{"compound": "YBiO3", "space_group": "Pnma", "method": "DFT-r2SCAN", "heat capacity per unit mass at constant volume and 298 K [J/(g K)]": 0.305}
{"compound": "Na2NiF5", "space_group": "C2/c", "method": "r2SCAN+U", "heat capacity per unit mass at constant volume and 298 K [J/(g K)]": 0.841}